DFT results

1. baddeleyite-type hafnium dioxide, vacancy-Sn pair (V_O–Sn_Hf), at the O site with 3 Hf neighbors (average distance 2.08 Å), spin moment 0 μB in the +2 charge state and 1 μB in the +1 charge state, with the +2 charge state in a metastable structure: HSE06 (remark: one charge is never the lowest (negative U); such barriers missed their lab check, and real ones can be far lower) Marcus activation energy for electron capture by the defect in charge state +2 0.19 eV